- MgCu2-type Al2Ca: r²SCAN r2SCAN square-wire resistivity ρ (w = 8 nm, T = 300 K) 27.1 uOhm cm, phonon-limited resistivity–density product at 300 K 24.9 μΩ cm g/cm³
- molybdenum cobalt boride (MoCoB) (Pnma, no. 62): r²SCAN r2SCAN square-wire resistivity ρ (w = 8 nm, T = 300 K) 55.9 uOhm cm
- intermetallic ZnGaAl (P3m1, no. 156): r²SCAN r2SCAN square-wire resistivity ρ (w = 8 nm, T = 300 K) 11.0 uOhm cm
- nickel beryllium silicide (Ni2BeSi) (Fm-3m, no. 225): r²SCAN r2SCAN square-wire resistivity ρ (w = 8 nm, T = 300 K) 17.5 uOhm cm
- intermetallic ScCuBe4 (Cmmm, no. 65): r²SCAN r2SCAN square-wire resistivity ρ (w = 8 nm, T = 300 K) 16.0 uOhm cm
- protactinium boride (PaB4) (P4/mbm, no. 127): r²SCAN r2SCAN square-wire resistivity ρ (w = 8 nm, T = 300 K) 38.7 uOhm cm
- Sc6RuN4 (I4/mmm): r²SCAN r2SCAN square-wire resistivity ρ (w = 8 nm, T = 300 K) 30.0 uOhm cm
- YCuSn (P63mc): r²SCAN r2SCAN square-wire resistivity ρ (w = 8 nm, T = 300 K) 73.6 uOhm cm
- magnesium cobalt germanide (MgCoGe) (P4/nmm, no. 129): r²SCAN r2SCAN square-wire resistivity ρ (w = 8 nm, T = 300 K) 31.4 uOhm cm
- intermetallic KHg (P-1, no. 2): r²SCAN r2SCAN square-wire resistivity ρ (w = 8 nm, T = 300 K) 86.5 uOhm cm
- PbRe4O12 (Im-3m): r²SCAN r2SCAN square-wire resistivity ρ (w = 8 nm, T = 300 K) 14.2 uOhm cm
- intermetallic SrCaMgPd2 (Pnma, no. 62): r²SCAN r2SCAN square-wire resistivity ρ (w = 8 nm, T = 300 K) 36.9 uOhm cm